Task: estimate the r²SCAN result for Cr₂ZnGe in P6₃/mmc, No. 194.
Answer: density ρ 6.42 g cm⁻³, atomisation energy per atom 2.97 eV atom⁻¹ and density of states at the Fermi level 0.641 per eV per atom

Q: What does r²SCAN give for Mn₄Ir₃Al in I4̄m2, No. 119?
A: The B0 is 181 GPa.

Q: What does HSE06+D3 give for Tl₃CuTeSe in I2₁3, No. 199?
A: The E_form is -0.1 eV atom⁻¹.

Q: What does r2SCAN+rVV10 give for Sn₂(PO₄)F in P2₁/c, No. 14?
A: The average volume per atom is 15 Å3/atom.

In the lab, ZnAl2Se4 (I-4) shows a density of 4.37 g/cm³ (direct experimental density, not x-ray).
Task: estimate the r²SCAN result for ZnAl₂Se₄ in P4̄2c, No. 112.
Answer: density ρ 3.89 g cm⁻³, energy relative to competing phases 129 meV/atom and atomisation energy per atom 3.54 eV atom⁻¹

Task: estimate the r2SCAN+rVV10 result for the (202̄3) surface of MgTe in P6₄22, No. 181.
Answer: surface energy γ 0.4 J m-2

Q: What does HSE06 give for ordered Cd₀.₄Zn₀.₆Se in I4̄m2, No. 119?
A: The calculated energy gap is 1.9 eV.

Task: estimate the r2SCAN+rVV10 result for Y₂C₃Sb in P2₁/c, No. 14.
Answer: density ρ 5.13 g cm⁻³, energy relative to competing phases 93 meV/atom, atomisation energy per atom 6.36 eV atom⁻¹ and density of states at the Fermi level 0.23 per eV per atom